[r2SCAN+rVV10] LaAgSe2 (No. 6): energy above hull = 111 meV/atom, cohesive energy = 4.62 eV/atom, density = 6.56 g/cm³
[r²SCAN] ordered CaZr0.5Ti0.5GeO5 (No. 2): elastic constant (C45) = 13.0 GPa, elastic constant (C46) = 8.7 GPa, elastic constant (C56) = 9.4 GPa
[r²SCAN] FrRb2SiF7 (No. 127): calculated least direct gap = 6.13 eV, calculated band gap with spin-orbit coupling = 6.03 eV, calculated least direct gap with spin-orbit coupling = 6.03 eV
[r2SCAN+rVV10 shifted to the HSE06 gap] C10H11NO3S (No. 2): refractive index at 589 nm (at 38° from b) = 1.58, refractive index at 589 nm (at 43° from c) = 1.87, refractive index at 589 nm (at 25° from a) = 1.91